DFT results

formula & symmetry & method & result \\
\hline
tetragonal iron trialuminide & P42/mnm, tetragonal & B1WC & onset of strong absorption (10 per μm) 1.856 eV; reflectance at 589 nm 46.90 %; refractive index at 589 nm 4.912; extinction coefficient at 589 nm 1.433; refractive index at 193 nm 1.453; extinction coefficient at 193 nm 3.181 \\
Mg4Se3O & Pm-3m & vdW-DF2 & onset of strong absorption (10 per μm) 3.257 eV; reflectance at 589 nm 20.62 %; refractive index at 589 nm 2.660; extinction coefficient at 589 nm 0.088; refractive index at 193 nm 2.329; extinction coefficient at 193 nm 1.825 \\
monoclinic SbAsSSe2 & Cm, monoclinic & HSE06+D3(BJ) & onset of strong absorption (10 per μm) 1.520 eV; reflectance at 589 nm 51.83 %; refractive index at 589 nm 5.336; extinction coefficient at 589 nm 2.040; refractive index at 193 nm 0.957; extinction coefficient at 193 nm 1.835 \\
Si2Sb2Te3S3 & P1 & rev-vdW-DF2 & onset of strong absorption (10 per μm) 1.498 eV; reflectance at 589 nm 48.58 %; refractive index at 589 nm 4.738; refractive index at 193 nm 1.476; extinction coefficient at 193 nm 2.014 \\
cubic Mg4Te3Se & Pm-3m, cubic & r²SCAN & onset of strong absorption (10 per μm) 3.245 eV; reflectance at 589 nm 24.45 %; refractive index at 589 nm 2.956; extinction coefficient at 589 nm 0.007; refractive index at 193 nm 2.054; extinction coefficient at 193 nm 2.774 \\
rhombohedral Zr2TiS3Se3 & R3, rhombohedral & r2SCAN+D3(BJ) & onset of strong absorption (10 per μm) 1.317 eV; reflectance at 589 nm 45.18 %; refractive index at 589 nm 3.348; extinction coefficient at 589 nm 2.350; refractive index at 193 nm 1.668; extinction coefficient at 193 nm 1.855 \\
rhombohedral Rh4P4Se3S & R3, rhombohedral & HSE03 & onset of strong absorption (10 per μm) 2.243 eV; reflectance at 589 nm 46.00 %; refractive index at 589 nm 5.210; extinction coefficient at 589 nm 0.161; refractive index at 193 nm 1.776; extinction coefficient at 193 nm 2.556 \\
K4Li3AgTi2S8 & P1 & HSE & onset of strong absorption (10 per μm) 3.181 eV; reflectance at 589 nm 14.77 %; refractive index at 589 nm 2.248; extinction coefficient at 589 nm 0.029; refractive index at 193 nm 1.823; extinction coefficient at 193 nm 1.060 \\